DFT-r2SCAN gives HfSi<sub>3</sub>O<sub>8</sub> in Immm an electron effective mass of 0.85 m_e.
DFT-PBEsol predicts that ordered Zn<sub>0.75</sub>Cd<sub>0.25</sub>Ge<sub>0.5</sub>Si<sub>0.5</sub>O<sub>3</sub> in P1 has an electron effective mass of 0.26 m_e.
rev-vdW-DF2 predicts that a 2D sheet of ordered Sn<sub>0.75</sub>Ge<sub>0.25</sub>O in I4mm (1L) has an electron effective mass of 0.45 m_e.
r²SCAN+D3(BJ)-ATM gives NbMoReS<sub>6</sub> in Cm an electron effective mass of 0.82 m_e.
DFT-PBEsol gives Lu<sub>2</sub>ScAlO<sub>6</sub> in R3 (remark: doubtful) an electron effective mass of 1.96 m_e.
optB86b-vdW predicts that Sn2Pb2Ge4SeS7 in Cm has an electron effective mass of 0.34 m_e.
DFT-PBEsol predicts that Pb<sub>6</sub>S<sub>5</sub>Se in P-3m1 (remark: doubtful: the gap is so narrow that the bands may be inverted) has an electron effective mass of 0.12 m_e.
DFT-r2SCAN predicts that ZrS<sub>2</sub> in Pnma has an electron effective mass of 0.81 m_e.
PBE+D3(BJ) predicts that a 2D sheet of ordered In<sub>0.5</sub>Ga<sub>0.5</sub>Se in P-3m1 (number of layers: 4) has an electron effective mass of 0.13 m_e.
DFT-PBEsol gives anatase (TiO<sub>2</sub>) an electron effective mass of 0.56 m_e. In experiments on it, the electron mass is 1 m_e (anatase, smallest effective mass, slightly oxygen-deficient).
DFT-r2SCAN gives CdAl<sub>2</sub>SO<sub>3</sub> in R-3m an electron effective mass of 0.30 m_e.
DFT-PBE gives a sheet of HfSn2S6 an electron effective mass of 0.34 m_e.